Computed values

| formula | system | theory | remark | E_opt(0→+1) above the valence-band top of monoclinic HfO2 [eV] | relaxation energy after the vertical transition from charge 0 to +1 [eV] | ΔQ between the relaxed geometries of charge states +1 and 0 [amu^½ Å] |
|---|---|---|---|---|---|---|
| hydrogen interstitial near the interface between monoclinic HfO2(001) and amorphous SiO2 | 0.6 Å into the monoclinic HfO2 from interface 2, bonded to 1 O at charge +2, bonded to 1 Hf + 1 Si at charge -1 | HSE06 hybrid DFT | one site in one model; a metastable level; a lower state of another sort isn't counted; the H stays a proton, with its electrons on the stack's own atoms; its depth differs with its charge; this method missed its lab check; includes rebonding | 1.26 | 3.87 | 9.8 |